Calculated properties

Calculations on boron substituting for silicon paired with vanadium substituting for silicon in 4H-SiC (lowest-energy configuration for each charge state) with HSE06 (remark: not checked against measurements) yield an E_f(strained) − E_f(unstrained) for q = -1 at E_F = E_VBM, hydrostatic ΔV/V_0 = -1.5% of -62 meV, an E_f(strained) − E_f(unstrained) for q = -1 at E_F = E_VBM, hydrostatic ΔV/V_0 = +1.5% of 58 meV, a formation energy at -2% (001) biaxial strain relative to the unstrained crystal, charge state -1, Fermi level at the valence band maximum of -216 meV, a formation energy at +2% (001) biaxial strain relative to the unstrained crystal, charge state -1, Fermi level at the valence band maximum of -41 meV, a ΔE_form (-1% strain, uniaxial stress ∥ [100], q = -1, E_F at VBM, most stable orientation) of -105 meV and a ΔE_form (+1% strain, uniaxial stress ∥ [100], q = -1, E_F at VBM, most stable orientation) of -34 meV.
With DD-r²SCAN + one-dimensional multiphonon theory with HSE06 coupling, we obtain for the Be_Al–H_i center in wurtzite AlN (net magnetization 1 μB (q = -1), 0 μB (q = -2)) (remark: one charge is never the lowest (negative U); the pair isn't bound at some charges; from an extrapolated curve; other routes probably dominate; depends on where the coupling is taken; such values missed their lab check badly, and real capture can be far faster) a hole capture cross section by direct multiphonon emission at room temperature for the defect in charge state -2 of 3.5e-21 cm².
Calculations on an In atom (bonded to 5 O; 2.65 Å from the defect) at interstitial H (charge +1; as a hydroxyl; nearest metals Zn at 2.4 Å, In at 2.6 Å, In at 2.7 Å, In at 2.8 Å and Zn at 2.8 Å) in amorphous InZnO_x (In/Zn = 5/1) with r2SCAN (remark: such values missed their lab check, which had only other elements; a learned potential made the glass) yield a ¹¹⁵In C_Q of -147 MHz and an electric field gradient asymmetry parameter of 0.48.
Calculations on an O atom (bonded to 1 Ga and 2 Zn; 3.40 Å from the defect) at interstitial H (charge -1; as H on metal; nearest metals Zn at 1.6 Å, Ga at 1.8 Å, Zn at 2.9 Å, Ga at 3.0 Å and Ga at 3.3 Å) in amorphous In-Ga-Zn oxide (In:Ga:Zn = 1:1:2) with r2SCAN (remark: such values missed their lab check; a learned potential made the glass; usually not the lowest form at this charge; includes a lasting rearrangement of the glass) yield a NQCC C_Q for ¹⁷O of -4.65 MHz and an electric field gradient asymmetry parameter of 0.79.
Calculations on an O atom (bonded to 2 In and 1 Ga at 1.82 to 2.20 Å) in amorphous In-Ga oxide (In:Ga = 3:1) (defect-free, quenched sample 7) with r2SCAN (remark: such values missed their lab check; a learned potential made the glass) yield a NQCC C_Q for ¹⁷O of 3.65 MHz and an electric field gradient asymmetry parameter of 0.86.
With PBEsol, we obtain for the band of the Si-O stretch of OH bonded to Hf and Si (one mode per cell) at the reacting site after the step Hf-O-H* + HfCl4 → Hf-O-HfCl3* + HCl (earlier: HfCl4 binds at O-H and loses Cl as HCl, then H2O replaces the grafted group's Cl with OH, releasing HCl (three times)) on (101) surface of α-cristobalite SiO2 with 4.9 Q³ silanols/nm² (supercell cross-section 1.6 nm²) (remark: such values missed their lab check in r2SCAN+rVV10; the product may have lower forms; less sure, as it couples to atoms that were held) a harmonic frequency ω of 803 1/cm.
With HSE06, we obtain for Nb on Ga's site in wurtzite GaN (space group P63mc) (charge 0, spin 1, about C3v symmetry, nucleus: Nb with 4 N at 2.06 to 2.16 Å, part of the defect and with the most spin) (remark: transition-metal guests' couplings missed their lab check; the orbital term is left out, and may be large) a dipolar ⁹³Nb hyperfine coupling T (A∥ = A_iso + 2T) of 22.3 MHz.
With HISS, we obtain for V_Hf in HfZrO4 (space group Pc) (net magnetization 1 μB (q = -3), 0 μB (q = -4)) (remark: one charge is never the lowest (negative U); this method missed its lab check) a (3-/4-) thermodynamic transition level above the valence band edge of 2.34 eV and a (3-/4-) thermodynamic transition level below the conduction band edge of 4.15 eV.
Calculations on an ordered monolayer of the sulfonic acid C4H10O3S (R-SO3H → RSO3* + ½ H2, R = butyl) on unmodified aluminum (111) (3.63 molecules/nm², 1 per cell) with BEEF-vdW on rev-vdW-DF2 geometries (remark: not checked against measurements; a thicker slab binds a little more weakly) yield a monolayer formation energy per molecule from the uncoated substrate and the vapor (negative values favorable) of -2.25 eV.
Calculations on the etch step (*N)2(*NH)TiF + HF(g) → (*N)2TiF2···*NH2 (HF adding across the Ti-N back bond (to *NH); Ti in place of the reacting Si atom) on β-Si3N4(0001) with 6.0 × 10¹⁴ NH2/cm² and 6.0 × 10¹⁴ NH/cm² (supercell cross-section 1.50 nm²) with HSE06-D3(BJ)//r²SCAN+rVV10 with a CCSD(T) cluster correction (remark: r2SCAN+rVV10 missed its lab check on barriers) yield a ΔE‡ relative to the adsorbed reactants of 0.74 eV, a barrier height relative to the separated reactants of 0.06 eV and a reverse activation barrier of 0.90 eV.
With r2SCAN, we obtain for an In atom (bonded to 6 O at 2.08 to 2.39 Å) in amorphous In-Ga-Zn oxide (In:Ga:Zn = 4:1:1) (defect-free, quenched sample 5) (remark: such values missed their lab check, which had only other elements; a learned potential made the glass) a ¹¹⁵In C_Q of 185 MHz and an electric field gradient asymmetry parameter of 0.35.
Calculations on the reaction La* + 3 Cl* + 2 HBr(g) → La vacancy + LaClBr2(g) + 2 HCl(g) at a top La atom (originally bonded to 8 Cl) on LaCl3(10-10) (1.96 nm² cell) with ωB97M-V//r²SCAN+rVV10 (remark: r2SCAN+rVV10 missed its lab check on which materials etch) yield an overall energy of reaction per atom etched of 5.33 eV.